Calculated properties

At the rev-vdW-DF2 level, Ru(acac)2(CO)₂* → Ru(CH₃C(O)CHC(CH₂)O)(acac)(CO)₂* + H* on Ru(0001) with 5.7 NH nm⁻² preadsorbed (1.59 nm² cell, acac: acetylacetonate) shows a r(C···H) of the scissile bond in the transition structure of 1.43 Å, an absolute value of the transition-state imaginary frequency, frozen slab of 800 cm^-1, a total net Bader charge of the adsorbed species in the TS geometry of -1.23 e and a ΔE_ZPE‡ for the forward reaction of -0.14 eV.

According to r²SCAN, an O atom (bonded to 3 In and 1 Ga; 3.84 Å from the defect) at an O vacancy (charge +2; the missing O was bonded to 1 In and 2 Ga; nearest metals Ga at 1.8 Å, In at 2.1 Å, Ga at 2.6 Å, Ga at 3.2 Å and In at 3.3 Å) in amorphous In-Ga oxide (In:Ga = 1:2) (remark: not checked against measurements; a learned potential made the glass; includes a lasting rearrangement of the glass; without the cell's charged background, about 0.2 eV higher per unit of positive charge; with the core hole its sign may differ) has an initial-state O 1s core-level binding energy shift relative to the O average in the defect-free film of 0.79 eV and an initial-state contribution to the O 1s binding energy shift, referenced to the same atom with no defect present of 0.15 eV.